| crystal | symmetry | system | experiment | theory | remark | result |
|---|---|---|---|---|---|---|
| 3C-SiC | - | migration of the Co interstitial, q=+1, unpaired electrons: 2 | - | DFT-r2SCAN | this method missed its lab check | ΔEm for three-dimensional migration 2.24 eV |
| zinc-blende BAs | F4̄3m | migration of the Na interstitial, q=+1 | - | DFT-HSE06 | - | ΔEm for 3D migration 1.99 eV |
| zircon-type ZrSiO₄ | - | migration of the Ti interstitial, q=+2, unpaired electrons: 2 | - | RPA+ on HSE06's orbitals | this method missed its lab check | activation energy for migration along [0 0 1] 0.32 eV |
| SnO2 | P42/mnm | Au migration by the interstitial mechanism, rutile, charge +3 | - | DFT-HSE06 | - | migration barrier Em in the [0 0 1] direction 0.93 eV |
| zinc-blende GaP | - | migration of the H interstitial, q=+1 | - | DFT-HSE06 | - | ΔEm for three-dimensional migration 0.80 eV |
| zinc-blende BN | F4̄3m | migration of the Sb interstitial, q=+3 | - | DFT-HSE06 | r2SCAN's barrier changed by -0.38 eV from the smaller supercell to the larger, so it may not be converged in the cell's size | ΔEm for 3D migration 6.29 eV |
| zinc-blende ZnSe | F4̄3m | diffusion of Se-site Cl via Se vacancies, q=+3 | - | DFT-HSE06 | The guest and the vacancy have formal charges of one sign, so they may repel, and be kept together only by the definition | ΔEm for 3D migration 1.43 eV; highest saddle-point energy for solute jumps 0.63 eV |
| In8SbAs7 | F-43m | In migration by the interstitial mechanism, path: the easiest | - | r2SCAN+rVV10 on a learned potential's paths | - | diffusion barrier 0.51 eV |
| bixbyite In₂O₃ | - | migration of the S interstitial, q=+2 | - | RPA+ on HSE06's orbitals | this method missed its lab check | ΔEm for three-dimensional migration 1.47 eV |
| anatase TiO₂ | - | migration of the Ge interstitial, q=+4 | - | RPA+ on r2SCAN's orbitals | this method missed its lab check | ΔEm for three-dimensional migration 1.35 eV |
| YF3 | Pnma | B migration by the interstitial mechanism, orthorhombic, charge +3 | - | DFT-r2SCAN | - | migration barrier Em in the [0 1 0] direction 1.24 eV; upper limit of the migration energy for three-dimensional diffusion 1.62 eV |
| HfO2 | - | Li migration by the interstitial mechanism, polar orthorhombic, charge +1 | - | RPA+ on HSE06's orbitals | this method missed its lab check | activation energy for migration along [0 0 1] 1.16 eV |
| wurtzite BeO | - | migration of the Ti interstitial, q=+4 | - | DFT-HSE06 | In r2SCAN another form that isn't compact lies up to 0.1 eV below the one that the barrier counts from; this method missed its lab check | energy barrier for diffusion within the (0 0 1) plane 2.05 eV |
| wurtzite ZnO | - | migration of the Cr interstitial, q=+3, unpaired electrons: 3 | - | DFT-HSE06 | this method missed its lab check | energy barrier for diffusion within the (0 0 1) plane 1.26 eV |
| Ba₃GeO | Pnma | Ba vacancy diffusion, ion charge: 2, path: the easiest | - | HSE06 on a learned potential's paths | - | diffusion barrier 0.37 eV |
| NbNiB | Cmcm | migration of the B interstitial, path: the easiest | - | r2SCAN on a learned potential's paths | - | diffusion barrier 2.58 eV |
| Ti₂GeSi₃ | C222₁ | Si vacancy diffusion, path: the easiest | - | r2SCAN on a learned potential's paths | - | diffusion barrier 0.57 eV |
| rock-salt MgS | - | S vacancy diffusion, ion charge: -2, path: the easiest | - | HSE06 on a learned potential's paths | - | diffusion barrier 1.72 eV |
| ZrCoRu₂B | P4/mmm | migration of the Ru interstitial, path: the easiest | - | r2SCAN on a learned potential's paths | - | diffusion barrier 1.04 eV |
| wurtzite AlN | P6₃mc | migration of the Ni interstitial, q=+2, unpaired electrons: 2 | - | DFT-HSE06 | - | migration energy barrier Em parallel to the (0 0 1) plane 1.88 eV |
| bixbyite Y₂O₃ | Ia3̄ | migration of the Ge interstitial, q=0 | - | DFT-r2SCAN | - | ΔEm for 3D migration 0.87 eV |
| La₅ScZn₄ | P4/mmm | migration of the La interstitial, path: the easiest | - | r2SCAN on a learned potential's paths | - | diffusion barrier 0.24 eV |
| corundum Al₂O₃ | - | migration of the Ni interstitial, q=0 | - | DFT-HSE06 | this method missed its lab check | ΔEm for three-dimensional migration 1.50 eV |
| zinc-blende AlAs | F4̄3m | diffusion of Al-site Zr via Al vacancies, q=-2 | - | DFT-r2SCAN | - | ΔEm for 3D migration 1.94 eV; highest saddle-point energy for solute jumps 0.38 eV |
| bcc Nb | Im3̄m | diffusion of Nb-site vanadium via Nb vacancies | Nb (Im-3m): activation energy of diffusion = 96.8 kcal/mol, or 4.2 eV (for V) | DFT-r2SCAN | - | ΔEm for 3D migration 0.85 eV; highest saddle-point energy for solute jumps 0.85 eV; diffusional activation energy 3.51 eV; vacancy formation energy 2.82 eV; solute-vacancy binding energy (positive = attractive) 0.16 eV |
| wurtzite GaN | - | migration of the B interstitial, q=+1 | - | RPA+ on HSE06's orbitals | this method missed its lab check | energy barrier for diffusion within the (0 0 1) plane 1.44 eV |
| MoS2 | P63/mmc | Cl migration by the interstitial mechanism, bulk 2H, charge +1 | - | DFT-HSE06 | - | migration energy barrier Em parallel to the (0 0 1) plane 0.01 eV |
| rhombohedral LaAlO₃ | R3̄c | migration of the Mn interstitial, q=0, unpaired electrons: 1 | - | DFT-HSE06 | - | migration barrier Em in the [1 2 1̄] direction 2.12 eV |
| TiSn₃O₈ | Immm | O vacancy diffusion, ion charge: -2, path: the easiest | - | r2SCAN on a learned potential's paths | - | diffusion barrier 1.21 eV |
| cubic pyrochlore Ca₂Ta₂O₇ | - | Ca vacancy diffusion, ion charge: 2, path: the easiest | - | r2SCAN on a learned potential's paths | - | diffusion barrier 2.12 eV |
| monoclinic ZrO₂ | P2₁/c | migration of the Co interstitial, q=+2, unpaired electrons: 1 | - | DFT-HSE06 | If the spin changes on the way, to 3 unpaired electrons, the barrier in r2SCAN could be as low as 2.90 eV; If the spin changes on the way, to 3 unpaired electrons, the barrier in HSE06 could be as low as 2.59 eV | migration barrier Em in the [1 0 1] direction 3.14 eV |
| orthorhombic SnSe | Pnma | Se vacancy diffusion, ion charge: -2, path: the easiest | - | r2SCAN+rVV10 on a learned potential's paths | - | diffusion barrier 0.67 eV |